Compound	Space group	System	Functional	Mean interatomic distance between hafnium and its 4 nearest neighbouring atoms [Å]
orthorhombic ordered Hf0.5Zr0.5O2	Pmmn, orthorhombic	2:2 superlattice	r2SCAN	2.063
monoclinic WHf2O6	C2, monoclinic	-	PBEsol	1.942